Q: What does HSE03+SOC give for francium lanthanum oxide (FrLaO2) (space group P6_3/mmc)?
A: The lowest optical phonon at the zone centre (negative if imaginary) is 29.61 cm⁻¹.

Q: What does LDA give for gallium bismuth selenide (GaBiSe4) (space group Cmmm) (remark: without LO-TO splitting)?
A: The top optical phonon is 193 cm-1.

Task: estimate the MACE-MPA-0 (machine-learned potential) result for HfZrGe2As2 (space group P4mm).
Answer: shear modulus (Hill average) 57.90 GPa, Young's modulus (Hill average) 148.4 GPa, elastic constant C11 215.6 GPa, elastic constant C12 75.22 GPa, elastic constant C13 63.49 GPa and elastic constant C33 187.4 GPa

Task: estimate the HISS result for WPt3 intermetallic (space group I4/mmm).
Answer: volume 15 Å³/atom

Q: What does BLYP give for Ni3PdAg intermetallic (space group C2/c)?
A: The density of states within about 0.2 eV of the Fermi level is 1.457 states/eV per atom, the spin polarisation near the Fermi level is -75.07 % and the largest spin moment on one atom is 0.640 μB.

Task: estimate the OFR2 result for NaCl-type barium oxide.
Answer: volume 21 Å³/atom

Q: What does r2SCAN+SOC give for Zr2Ti3Ir (space group R-3m)?
A: The density of states within about 0.2 eV of the Fermi level is 1.086 states/eV per atom.

Q: What does PBEsol+SOC give for barium vanadium nickel antimonide (BaVNiSb2) (space group I-4m2)?
A: The net moment is 0.2 μB/atom.